Simulation summary

Calculations on ordered ZnSn0.25Ge0.25Si0.5N2 (P1, #1) with LDA (remark: doubtful: it includes the strain energy of another functional's geometry) yield an energy of mixing from Zn2GeSiN4 and Zn2SnSiN4 in the Pc structure of 0.854 meV/atom.